With MACE-MPA-0 (machine-learned potential), we obtain for a neutral missing Se atom (site 1 of 6) in a sheet of Bi3SbSe6 (20-atom cell, from the pure elements) a formation energy E_f of 1.55 eV.

With DFT (PBE), we obtain for a neutral missing N atom (next to 3 Hf and 3 Nb) in hexagonal MoNbHf2N4 (space group #187) (32-atom cell, from the pure elements) (remark: doubtful: it includes the strain energy of another functional's geometry) a formation energy E_f of 3.15 eV.